Calculated properties

| compound | symmetry | system | functional | result |
|---|---|---|---|---|
| zinc-blende AlAs | F-43m | (110) surface, 22.3 Å film | GGA-PBE | average distance from each atom to its closest neighbor 2.471 Å; slab thickness between the outermost nuclei 20.72 Å; shortest interatomic distance 2.445 Å |
| CuS (001) | Cmcm | film thickness 21.1 Å | DFT-LDA | average distance from each atom to its closest neighbor 2.163 Å; slab thickness between the outermost nuclei 18.48 Å; shortest interatomic distance 2.097 Å |
| Pb2TeS (11-20) | R-3m | film thickness 4.4 Å | GGA-PBE | average distance from each atom to its closest neighbor 2.816 Å; slab thickness between the outermost nuclei 2.383 Å; shortest interatomic distance 2.730 Å |
| Cu2O (111) | Pn-3m | film thickness 12.4 Å | GGA-PBE | average distance from each atom to its closest neighbor 1.859 Å; slab thickness between the outermost nuclei 11.30 Å; shortest interatomic distance 1.833 Å |
| AgLi3Cl3Br (100) | I4mm | film thickness 5.2 Å | GGA-PBE | average distance from each atom to its closest neighbor 2.434 Å; slab thickness between the outermost nuclei 3.050 Å; shortest interatomic distance 2.344 Å |
| CdZnSe2 | R3m | (11-20) surface, 6.2 Å film | GGA-PBEsol | average distance from each atom to its closest neighbor 2.449 Å; slab thickness between the outermost nuclei 4.635 Å; shortest interatomic distance 2.380 Å |
| MoW (010) | Cmmm | film thickness 13.4 Å | GGA-PBEsol | average distance from each atom to its closest neighbor 2.671 Å; slab thickness between the outermost nuclei 10.98 Å; shortest interatomic distance 2.638 Å |
| Al3Ag | - | (010) slab, around 12 Å thick, {110} surface in the parent cubic setting, substitutional Cu on the outermost Ag sites | GGA-PBE | average distance from each atom to its closest neighbor 2.650 Å; height difference Δz between the highest and lowest atoms 9.594 Å; distance from a substituted site to the nearest host atom in the film 2.443 Å |
| NiTiGe (010) | Pnma | film thickness 5.6 Å | r2SCAN meta-GGA | average distance from each atom to its closest neighbor 2.395 Å; slab thickness between the outermost nuclei 4.231 Å; shortest interatomic distance 2.313 Å |
| AgMg3 | - | (0001) film, about 12 Å thick, with Li for the outermost Ag | GGA-PBEsol | average distance from each atom to its closest neighbor 3.008 Å; height difference Δz between the highest and lowest atoms 10.17 Å; distance from a substituted site to the nearest host atom in the film 3.060 Å |
| WAlN2 | P3m1 | (11-20) surface, 6.0 Å film | GGA-PBE | average distance from each atom to its closest neighbor 1.886 Å; slab thickness between the outermost nuclei 4.650 Å; shortest interatomic distance 1.823 Å |
| TiSSe | P3m1 | 2D slab, 3 layers thick | PBE+D3(BJ) | average distance from each atom to its closest neighbor 2.451 Å; height difference Δz between the highest and lowest atoms 14.53 Å; mean interlayer d-spacing 5.770 Å |